DFT results

Calculations on CrTaSiC3 (space group P3m1) (fixed TaMoSiC3 cell) with DFT-r2SCAN yield a net moment of 0.43 μB/atom. Calculations on Ni2WTi3 (space group P4/mmm) with HISS yield a density of states within about 0.2 eV of the Fermi level of 0.702 states/eV per atom. With DFT (LDA), we obtain for Sn2Ag2La (space group I4/mmm) an energy of formation of -0.48 eV/atom. With HSE12, we obtain for Ni2AuSn2 (space group P3m1) (at 9 GPa) a density of states within about 0.2 eV of the Fermi level of 0.253 states/eV per atom. With DFT (LDA), we obtain for A15 PdV3 an energy of formation of -0.16 eV/atom. With r²SCAN+rVV10, we obtain for CdGeN2 (space group R3m) (on the lattice of ZnGeN2) a density of states within about 0.2 eV of the Fermi level of 0.071 states/eV per atom. Calculations on ordered In0.2Ga0.8P (space group R3m) (ε_[0001] = +2%, uniaxial) with DFT-HSE06 yield a calculated band gap of 1.87 eV. With r²SCAN+rVV10, we obtain for Zn4Mg3S5Se2 (space group R3m) a calculated band gap of 2.43 eV. With DFT-r2SCAN, we obtain for Cd2Zn3Se3Te2 (space group R3m) (+1% biaxial strain in the (11-20) plane) a lattice constant a of 4.276 Å, a lattice constant c of 53.11 Å, a density of 5.460 g/cm³, a mean distance to the nearest neighbour of 2.564 Å, a shortest distance from Te to its first shell of neighbours of 2.629 Å and a longest distance from Te to its first shell of neighbours of 2.817 Å. Calculations on AlGaY2C (space group P4/mmm) with DFT-PBEsol yield a density of states within about 0.2 eV of the Fermi level of 0.250 states/eV per atom, a shear modulus (Hill average) of 70.11 GPa, a Young's modulus (Hill average) of 170.0 GPa, an elastic constant C11 of 207.3 GPa, an elastic constant C12 of 12.87 GPa and an elastic constant C13 of 63.62 GPa. Calculations on InMgTlCl6 (space group P312) with DFT-PBEsol yield an energy of formation of -1.40 eV/atom. Calculations on BeZn3S4 (space group R3m) with PET-OMat-S (machine-learned potential) yield an energy of formation of -0.85 eV/atom. With DFT-PBEsol, we obtain for CaSrNI (space group R3m) a lowest optical phonon at the zone centre (negative if imaginary) of 70.74 cm⁻¹, a mean electronic relative permittivity of 5.798, a mean lattice thermal conductivity at 300 K of 2.836 W/(m K), a lattice thermal conductivity across the c axis at 300 K of 3.284 W/(m K), a lattice thermal conductivity along the c axis at 300 K of 1.940 W/(m K) and a mean lattice thermal conductivity at 300 K with a single isotope of each element of 2.840 W/(m K). Calculations on ordered Cu2Sn0.5Ge0.5S3 (space group Cm) with PET-OMat-S (machine-learned potential) yield a lowest optical phonon at the zone centre (negative if imaginary) of 53.73 cm⁻¹. Calculations on YRbK2I6 (space group R3) with GW (G0W0@r²SCAN) yield a calculated smallest direct gap of 6.232 eV. With DFT-HSE06, we obtain for ScLu3B8 (space group P6/mmm) a volume of 10.9 Å³/atom.